Computed values

- tetragonal perovskite TiBaO₃: GW (G0W0 from PBE) theoretical band gap 3.30 eV [expt.: band gap 3.22 eV (perovskite)]
- NbTi₄N₅ (space group R3̄m, #166), ε_[0001] = -0.8%, uniaxial: PBEsol volume 9.5 Å³ per atom